DFT results

BaHf(BO3)2 in R-3c
functional: r²SCAN
magnetic moment per atom: 0.00 μB per atom

AcGa2 in P6/mmm
functional: r²SCAN+rVV10
magnetic moment per atom: 0.00 μB per atom

AgCdBr3 in No. 161
functional: PBEsol
magnetic moment per atom: 0.00 μB per atom

rock-salt NbC in Fm-3m
functional: PBEsol
magnetic moment per atom: 0.00 μB per atom

brannerite CdV2O6
functional: r²SCAN+rVV10
magnetic moment per atom: 0.00 μB per atom

Li2BiInS4 in No. 74
functional: r²SCAN
magnetic moment per atom: 0.00 μB per atom

InSbTe3 in No. 156
functional: r²SCAN+rVV10
magnetic moment per atom: 0.00 μB per atom

GaSeCl in Pca21
functional: HSE06+D3
magnetic moment per atom: 0.00 μB per atom